{"compound": "PdNi3GeSi3", "space_group": "R3", "system": "Au substituting for Pd, 1 in 4", "method": "OFR2", "electronic density of states near the Fermi level (within about 0.4 eV) [states/eV per atom]": 0.421}
{"compound": "orthorhombic FeMn2Ni6Pd3", "space_group": "#38", "method": "r²SCAN", "electronic density of states near the Fermi level (within about 0.4 eV) [states/eV per atom]": 0.536, "spin polarization P close to the Fermi level [%]": -45.15, "highest spin magnetic moment among all atomic sites [μ_B]": 3.904}
{"compound": "monoclinic AuCuIr4Zn6", "space_group": "#12", "method": "r2SCAN+D3(BJ)", "electronic density of states near the Fermi level (within about 0.4 eV) [states/eV per atom]": 0.216, "mixing energy relative to Ir2AuZn3 and Ir2CuZn3 in the Cmmm structure [meV/atom]": 4.339}
{"compound": "hexagonal Mg9Si5", "space_group": "#176", "system": "copper atom occupying a magnesium lattice site (Cu_Mg) (11-fold site), on 1 of 18 sublattice sites", "method": "MS-PBEl", "electronic density of states near the Fermi level (within about 0.4 eV) [states/eV per atom]": 0.187}
{"compound": "monoclinic C4SiTi2W", "space_group": "#6", "system": "boron atom occupying a carbon lattice site (B_C) (next to 1 Si, 2 Ti and 1 W), on 1 of 16 sublattice sites", "method": "r2SCAN+D3(BJ)-ATM", "electronic density of states near the Fermi level (within about 0.4 eV) [states/eV per atom]": 0.305}
{"compound": "monoclinic Al6TiW", "space_group": "#12", "system": "neutral antisite titanium on the aluminum sublattice (Ti_Al) (next to 8 Al, 1 Ti and 3 W), supercell of 24 atoms", "method": "GGA-PBEsol", "electronic density of states near the Fermi level (within about 0.4 eV) [states/eV per atom]": 0.432}
{"compound": "La2CoPd3Ge4", "space_group": "P4mm", "method": "HSE", "electronic density of states near the Fermi level (within about 0.4 eV) [states/eV per atom]": 0.473}
{"compound": "trigonal C4SiTa4Ti3", "space_group": "#156", "system": "neutral antisite tantalum on the titanium sublattice (Ta_Ti) (site 3 of 3), supercell of 48 atoms", "method": "GGA-PBEsol", "electronic density of states near the Fermi level (within about 0.4 eV) [states/eV per atom]": 0.487}